Simulation summary

rVV10 predicts that a substitutional Sb impurity at the Se site (site 1 of 2) in Sn3S4Se2 (P3m1) (Sb doping level: 12.5%) (remark: doubtful) has a total magnetization of the cell of 0.266 Bohr magnetons and a highest spin moment of any atom of 0.040 Bohr magnetons.
GGA-PBEsol predicts that Zr substituting for Co in CoPt3 (Pm-3m) (1 in 8) (remark: doubtful) has a total magnetization of the cell of 19.46 Bohr magnetons.
GGA-PBEsol gives a substitutional In impurity at the Ge site in Ga2Ge2O7 (C2/m) (1-in-6 replacement) a total magnetization of the cell of 1 Bohr magnetons and a highest spin moment of any atom of 0.128 Bohr magnetons.
GGA-PBEsol predicts that Ga substituting for Pt in beta-PtO2 (Pnnm) (1 in 8) (remark: doubtful: the moment doesn't fit the electron count, so bands are partly filled on this k-mesh) has a total magnetization of the cell of 0.798 Bohr magnetons and a highest spin moment of any atom of 0.059 Bohr magnetons.
r²SCAN gives a substitutional O impurity at the N site (site 5 of 6) in WBaN3 (P1) (1-in-18 replacement) a total magnetization of the cell of 1 Bohr magnetons and a highest spin moment of any atom of 0.241 Bohr magnetons.
EV93 gives a substitutional N impurity at the O site in SrB2MnO6 (R-3) (1-in-24 replacement) a total magnetization of the cell of 11 Bohr magnetons and a highest spin moment of any atom of 2.823 Bohr magnetons.
optB88-vdW predicts that a neutral In-site vacancy (site 2 of 5) in Ga2In5As7 (R3m) (supercell of 42 atoms) (remark: doubtful: the moment doesn't fit the electron count, so bands are partly filled on this k-mesh) has a total magnetization of the cell of 0.709 Bohr magnetons and a highest spin moment of any atom of 0.090 Bohr magnetons.
TASK predicts that a substitutional I impurity at the Se site (site 3 of 3) in Cu2UBa2Se5 (C2/m) (1-in-15 replacement) has a total magnetization of the cell of 7 Bohr magnetons and a highest spin moment of any atom of 2.450 Bohr magnetons.
r2SCAN+D3(BJ)-ATM gives a neutral native Al interstitial in Al3GaIn2Sb6 (P-4m2) (supercell of 24 atoms) (remark: doubtful) a total magnetization of the cell of 0.197 Bohr magnetons and a highest spin moment of any atom of 0.043 Bohr magnetons.
TPSS predicts that P substituting for Mg in rock-salt MgSe (Fm-3m) (1 in 16) has a total magnetization of the cell of 0.997 Bohr magnetons and a highest spin moment of any atom of 0.330 Bohr magnetons.
r2SCAN+D3(BJ) predicts that a substitutional Se impurity at the Br site in VBr2I (Cmcm) (1-in-16 replacement) has a total magnetization of the cell of 15 Bohr magnetons and a highest spin moment of any atom of 1.946 Bohr magnetons.
HSE predicts that Al substituting for Zn in MnZnTi2O6 (R3) (1 in 4) (remark: doubtful: the run may have ended in a false, metastable or unconverged electronic or spin state) has a total magnetization of the cell of 19 Bohr magnetons.
r2SCAN+D3(BJ) predicts that a substitutional W impurity at the Zn site in ilmenite-type ZnGeO3 (1-in-8 replacement) (remark: doubtful: the moment doesn't fit the electron count, so bands are partly filled on this k-mesh) has a total magnetization of the cell of 2.964 Bohr magnetons and a highest spin moment of any atom of 1.680 Bohr magnetons.
r2SCAN+rVV10 predicts that a substitutional Mn impurity at the Mg site (3-fold site) in hexagonal Mg3BN3 (1-in-24 replacement) has a total magnetization of the cell of 5 Bohr magnetons and a highest spin moment of any atom of 4.023 Bohr magnetons.
GGA-PBEsol gives a neutral O-site vacancy in YLaO3 (P-6m2) (supercell of 30 atoms) (remark: doubtful: the moment doesn't fit the electron count, so bands are partly filled on this k-mesh) a total magnetization of the cell of 0.873 Bohr magnetons and a highest spin moment of any atom of 0.038 Bohr magnetons.
rVV10 predicts that Ir substituting for Rh (site 1 of 5) in Rh12CoNi3 (P4/mmm) (8.33% Ir) (remark: doubtful) has a total magnetization of the cell of 8.095 Bohr magnetons.
r2SCAN+rVV10 gives Al substituting for Mn in Mg3MnO4 (Cmmm) (1 in 8) (remark: doubtful: the moment doesn't fit the electron count, so bands are partly filled on this k-mesh) a total magnetization of the cell of 5.349 Bohr magnetons and a highest spin moment of any atom of 4.323 Bohr magnetons.
PBEsol+SOC predicts that a substitutional W impurity at the Cu site in anti-ReO3 Cu3N (1-in-24 replacement) (remark: doubtful: the moment doesn't fit the electron count, so bands are partly filled on this k-mesh) has a total magnetization of the cell of 1.334 Bohr magnetons, a highest spin moment of any atom of 0.726 Bohr magnetons and a largest orbital moment magnitude on any atom of 0.281 Bohr magnetons.
mBEEF gives a neutral S-site vacancy (6-fold site) in NiScLaS3 (P21/m) (supercell of 24 atoms) (remark: doubtful) a total magnetization of the cell of 0.148 Bohr magnetons and a highest spin moment of any atom of 0.055 Bohr magnetons.
PBEsol+SOC predicts that Nb substituting for Ni in 2H-BaNiO3 (P63/mmc) (1 in 6) has a total magnetization of the cell of 1 Bohr magnetons, a highest spin moment of any atom of 0.302 Bohr magnetons and a largest orbital moment magnitude on any atom of 0.013 Bohr magnetons.
r²SCAN gives As substituting for Se (next to 1 Mn and 3 Sb) in MnSb4Se7 (C2/m) (1 in 21) (remark: not the ground state) a total magnetization of the cell of 14 Bohr magnetons and a highest spin moment of any atom of 4.310 Bohr magnetons.
GGA-PBEsol predicts that a substitutional Si impurity at the O site in In2CdO4 (I41/amd) (1-in-16 replacement) (remark: doubtful: the moment doesn't fit the electron count, so bands are partly filled on this k-mesh) has a total magnetization of the cell of 0.553 Bohr magnetons and a highest spin moment of any atom of 0.110 Bohr magnetons.
DD-r2SCANH gives Lu substituting for Ti in TiO2-II (Pbcn) (1 in 16) (remark: doubtful) a total magnetization of the cell of 0.500 Bohr magnetons and a highest spin moment of any atom of 0.102 Bohr magnetons.
r²SCAN gives In substituting for Os in Cs2K2OsO4 (C2/m) (1 in 4) a total magnetization of the cell of 5 Bohr magnetons and a highest spin moment of any atom of 0.841 Bohr magnetons.